Simulation summary

otherwise clean Si0.5Ge0.5(001)-(2×1) strained to the Si lattice constant (−2.0%), reaction SiCl2* → SiCl* + Cl* (decomposition of an adsorbed fragment; the group's Cl moves to a surface Ge atom that is bonded to its site) bridging neighbouring atoms of two dimers in one row (Si and Si), cell cross-section 2.36 nm² parallel to the surface; r2SCAN+rVV10 (remark: one random arrangement of the alloy; the reference surface relaxed to a lower form); length of the new Cl-Ge bond in the product 2.19 Å